We ran PBE0 on CaZrAg2Pb2 (space group P-62m) (at 2 GPa) and found that its calculated smallest direct gap is 0.913 eV.